## Cs2Li3GaO4 (cesium lithium gallium oxide) (space group Ibam, #72), element: Li, temperature: 600, vacancies: 2
PET-MAD corrected by r²SCAN, by classical dynamics results
base-10 logarithm of the lithium tracer diffusivity D* (or its upper bound) at 600 K and 2% vacancies on the Li sublattice, by MD using a DFT-corrected machine-learning potential: -6.73 cm²/s
log Li-ion conductivity (or upper bound) at 600 K with 2% Li vacancies: -1.57 log₁₀ of S/cm
Arrhenius barrier E_act for Li diffusion at a vacancy fraction of 2% on Li sites, by MD with a DFT-corrected force field: 0.13 eV

## ScHfSb (scandium hafnium antimonide) (space group Cmcm, #63)
r²SCAN+rVV10 results
ρ: 8.10 g/cm³
formation energy with respect to competing phases: 6 meV atom⁻¹
E_coh: 5.34 eV per atom
DOS(EF): 0.56 per eV per atom

## wurtzite MgTe (space group P63mc)
r²SCAN+rVV10 results
magnetization M: 0.00 Bohr magnetons per atom

## CN|Si4|Br at +2% strain with 23.6×10¹² electrons per cm²
r²SCAN results
V_gate: -1.63 V
capacitance-equivalent thickness (CET): 1.78 nm

## Th2N2Te (space group P-3m1, #164)
HSE results
calculated band gap Eg: 1.43 eV

## Na2ZrBr6 (sodium zirconium bromide) (space group R-3, #148)
HSE results
calculated band gap Eg: 3.84 eV

## LaOsGe (lanthanum osmium germanide) (space group P4/nmm, #129)
r²SCAN results
E_f: -0.55 eV per atom

## ScPt3B (scandium platinum boride) (space group Cmm2, #35)
r²SCAN results
volume: 14.8 Å^3/atom

## 4H-SiC:Ga ([Ga] = 10^20 cm⁻³, growth temperature 2150 °C, anion share 1)
VASP (PBEsol) results
log₁₀ of the free-hole density nh in cm⁻³: 19.40
log₁₀ of the concentration of compensating charges in cm⁻³: 16.18
μ − μ_sat: 0.110 eV

## intermetallic WAl (space group P4/nmm, #129)
GGA-PBE results
magnetization M: 0.00 Bohr magnetons per atom

## BaBr2·H2O (space group P21/m, #11)
r²SCAN results
magnetization M: 0.00 Bohr magnetons per atom

## intermetallic Cs2Pd3Hg5 (space group R-3m, #166), NSP calculation
r²SCAN results
volume: 29.2 Å^3/atom